When SiCl4* ⟶ SiCl3* + Cl* on a 20.2 nm⁻² Rh-precovered, Si-terminated RhSi(011) surface (MnP type, b < a < c) (1.58 nm² cell) is calculated with rev-vdW-DF2 (remark: the saddle is mainly another motion than the bond's breaking), the Si-Cl distance in the transition state (breaking bond) is 2.10 Å, the magnitude of the transition state's imaginary frequency (rigid slab) is 94 cm-1, the net Bader charge on the adsorbate in the transition state is -0.12 e and the zero-point correction to the forward barrier is -0.02 eV.
We ran rev-vdW-DF2 on the splitting of adsorbed Si2Cl6 into adsorbed SiCl2SiCl3 and one chlorine adatom on Si-terminated NiSi2(111) with silicon predeposited at an areal density of 15.6 atoms/nm² (1.15 nm² cell) and found that its Si-Cl distance in the transition state (breaking bond) is 2.17 Å, its magnitude of the transition state's imaginary frequency (rigid slab) is 50 cm-1, its net Bader charge on the adsorbate in the transition state is -0.43 e and its zero-point correction to the forward barrier is -0.03 eV.
When SiH2Cl2* → SiH2Cl* + Cl*, Co/Si-terminated CoSi(100), 0.6 iPr-dad nm⁻² precoverage (1.56 nm² cell, iPr-dad: 1,4-diisopropyl-1,4-diazabutadiene) is calculated with rev-vdW-DF2 (remark: the barrier may be far too high, as the path may not begin at the reactant's lowest pose), the Si-Cl distance in the transition state (breaking bond) is 2.75 Å, the magnitude of the transition state's imaginary frequency (rigid slab) is 38 cm-1, the net Bader charge on the adsorbate in the transition state is -0.53 e and the zero-point correction to the forward barrier is -0.01 eV.
We ran rev-vdW-DF2 on the reaction SiCl4* → SiCl3* + Cl* on Si-terminated IrSi(011) (axes b < a < c) precovered with 7.6 Cl per nm² (1.57 nm² cell) (remark: the barrier may be too high, as the path starts above the reactants' lowest state; the layer rearranges into a higher form than its reference, and a lower one may exist) and found that its Si-Cl distance in the transition state (breaking bond) is 2.37 Å, its magnitude of the transition state's imaginary frequency (rigid slab) is 98 cm-1, its net Bader charge on the adsorbate in the transition state is -0.22 e and its zero-point correction to the forward barrier is -0.03 eV.
When the reaction SiHCl3* → SiHCl2* + Cl* on Si-terminated C54-TiSi2(111) precovered with 3.9 (Cp) per nm² (1.82 nm² cell) is calculated with rev-vdW-DF2 (remark: the layer has a lower arrangement that the search missed), the Si-Cl distance in the transition state (breaking bond) is 2.31 Å, the magnitude of the transition state's imaginary frequency (rigid slab) is 185 cm-1, the net Bader charge on the adsorbate in the transition state is -0.37 e and the zero-point correction to the forward barrier is -0.04 eV.
When SiCl4* → SiCl3* + Cl* on O-precovered, Si-terminated tetragonal WSi2(112) (2.4 O/nm²) (1.24 nm² cell) is calculated with rev-vdW-DF2 (remark: the layer has a lower arrangement that the search missed; counts from the reactant's rearranged layer; the top may be too high, as its layer is in a higher form than the reactant's), the Si-Cl distance in the transition state (breaking bond) is 2.20 Å, the magnitude of the transition state's imaginary frequency (rigid slab) is 150 cm-1, the net Bader charge on the adsorbate in the transition state is -0.28 e and the zero-point correction to the forward barrier is -0.03 eV.